## Y3Sc2AlN6 [No. 156], point defect C_{N} (site 2 of 6), 5.56% C-doped
PBE results
remark: doubtful: the moment doesn't fit the electron count, so bands are partly filled on this k-mesh
total spin moment per cell: 0.803 μ_B
highest spin magnetic moment among all atomic sites: 0.216 μ_B

## MgBrI, point defect Te_{I} in a sheet, sublattice concentration 1/12
PBEsol results
total spin moment per cell: 1 μ_B
highest spin magnetic moment among all atomic sites: 0.306 μ_B

## In2AlAs2Sb [No. 44], neutral point defect V_{Sb}, 30-atom supercell
LDA results
remark: doubtful
total spin moment per cell: 0.000 μ_B
highest spin magnetic moment among all atomic sites: 0.000 μ_B

## HfSn3O8 [Pmmm], Fe substituting for Sn (site 2 of 3), 1 in 6
r2SCAN+rVV10 results
remark: doubtful: the moment doesn't fit the electron count, so bands are partly filled on this k-mesh
total spin moment per cell: 2.667 μ_B
highest spin magnetic moment among all atomic sites: 2.532 μ_B

## rutile-type zirconium oxide [No. 136], point defect Bi_{Zr}, sublattice concentration 1/8
LDA results
remark: doubtful
total spin moment per cell: 0.488 μ_B
highest spin magnetic moment among all atomic sites: 0.096 μ_B

## rubidium hydride (RbH) [No. 139], neutral point defect Rb_{i}, 32-atom supercell at -2% (001) epitaxial strain
PBEsol results
remark: doubtful
total spin moment per cell: 0.314 μ_B
highest spin magnetic moment among all atomic sites: 0.002 μ_B

## gallium(III) arsenide (GaAs) [No. 156], neutral point defect V_{Ga}, 36-atom supercell
WC results
remark: doubtful
total spin moment per cell: 0.200 μ_B
highest spin magnetic moment among all atomic sites: 0.044 μ_B

## ordered SnS0.5Se1.5 [No. 10], point defect Sb_{Sn} (site 3 of 4), 12.5% Sb-doped
PBE+D3(BJ) results
remark: doubtful
total spin moment per cell: 0.334 μ_B
highest spin magnetic moment among all atomic sites: 0.043 μ_B

## ordered Mg0.5Hg0.5Se0.5Te0.5 [No. 160], neutral point defect Mg_{Te}, 28-atom supercell
r²SCAN results
remark: doubtful
total spin moment per cell: 0.498 μ_B
highest spin magnetic moment among all atomic sites: 0.046 μ_B

## ordered Cd0.25Zn0.75O [No. 156], neutral point defect V_{Zn} (site 1 of 3), 32-atom supercell
PBE results
remark: doubtful: the moment doesn't fit the electron count, so bands are partly filled on this k-mesh
total spin moment per cell: 1.836 μ_B
highest spin magnetic moment among all atomic sites: 0.351 μ_B

## wurtzite silicon carbide, point defect Al_{Si}, 12.5% Al doping, -0.5% biaxial strain in the (0001) plane
PBE results
remark: doubtful
total spin moment per cell: 0.256 μ_B
highest spin magnetic moment among all atomic sites: 0.039 μ_B

## InGaN2 [P3m1], neutral In vacancy (site 1 of 2), 32-atom cell
PBE results
remark: doubtful: the moment doesn't fit the electron count, so bands are partly filled on this k-mesh
total spin moment per cell: 2.349 μ_B
highest spin magnetic moment among all atomic sites: 0.231 μ_B

## In2GaP3 [No. 156], neutral point defect V_{P} (next to 1 Ga and 3 In), 24-atom supercell
PBEsol+D3(BJ) results
remark: doubtful
total spin moment per cell: 0.444 μ_B
highest spin magnetic moment among all atomic sites: 0.030 μ_B

## YScTa2O8 [No. 3], point defect F_{O} (next to 2 Ta and 1 Y), 12.5% F-doped
PBE+rVV10L results
total spin moment per cell: 0.999 μ_B
highest spin magnetic moment among all atomic sites: 0.297 μ_B

## vanadium(III) oxide chloride (VOCl) [No. 59], neutral point defect Vac_{Cl}, 24-atom supercell at +1.5% (001) epitaxial strain
LDA+U results
total spin moment per cell: 17 μ_B
highest spin magnetic moment among all atomic sites: 2.202 μ_B

## Sr3AsCl3 [No. 221], neutral point defect H_{i}, 28-atom supercell
PBEsol results
total spin moment per cell: 1 μ_B
highest spin magnetic moment among all atomic sites: 0.126 μ_B

## ordered Cd0.125Zn0.875S [No. 156], point defect Ag_{Cd}, sublattice concentration 1/4
r²SCAN results
remark: doubtful: the moment doesn't fit the electron count, so bands are partly filled on this k-mesh
total spin moment per cell: 0.778 μ_B
highest spin magnetic moment among all atomic sites: 0.132 μ_B

## MnNiF4 [Cmmm], neutral Mn vacancy, 24-atom cell
PBEsol results
remark: not the ground state
total spin moment per cell: 21 μ_B
highest spin magnetic moment among all atomic sites: 4.510 μ_B

## 3R-copper indium oxide, neutral point defect V_{In}, 28-atom supercell
r²SCAN results
total spin moment per cell: 2.999 μ_B
highest spin magnetic moment among all atomic sites: 0.326 μ_B

## CdI2-type magnesium bromide [No. 164], point defect Te_{Br}, -0.5% (0001) epitaxial strain, dopant fraction 1/18
r2SCAN+D4 results
total spin moment per cell: 1 μ_B
highest spin magnetic moment among all atomic sites: 0.415 μ_B

## ordered MoS0.5Te1.5 [No. 44], point defect Bi_{Te} (site 3 of 3), 16.7% Bi-doped
r2SCAN+rVV10 results
remark: doubtful
total spin moment per cell: 0.445 μ_B
highest spin magnetic moment among all atomic sites: 0.340 μ_B

## Al3P2As [No. 156], neutral point defect V_{As}, 24-atom supercell
r²SCAN results
remark: doubtful: the moment doesn't fit the electron count, so bands are partly filled on this k-mesh
total spin moment per cell: 0.778 μ_B
highest spin magnetic moment among all atomic sites: 0.057 μ_B

## ScGa3Al2N6 [No. 8], point defect C_{N} (next to 2 Ga and 2 Sc), 8.33% C-doped
PBEsol results
total spin moment per cell: 1 μ_B
highest spin magnetic moment among all atomic sites: 0.414 μ_B

## ordered AlSe0.75S0.25 [No. 156], point defect Cd_{Al} (site 2 of 4), sublattice concentration 1/16
LDA results
remark: doubtful
total spin moment per cell: 0.018 μ_B
highest spin magnetic moment among all atomic sites: 0.001 μ_B